First-principles data

- melilite-type Ba₂CuGe₂O₇: r²SCAN+U with the gap of HSE06, with independent particles film's extinction coefficient k at 248 nm 0.06, film's refractive index n at 248 nm 1.90
- orthorhombic NaGdTi₂O₆ (space group No. 31): r²SCAN+U, with HSE06's ε∞ highest vibration at Γ, with the longitudinal shift 817 cm⁻¹, largest principal refractive index 2.29
- perovskite CaTiO₃ (space group No. 62): r²SCAN lattice thermal conductivity in its best direction at 300 K by the Boltzmann equation in r2SCAN 3.46 W/(m K)
- tetragonal GdPt₃Si (space group No. 99): r²SCAN+rVV10 volume 17.6 Å³ per atom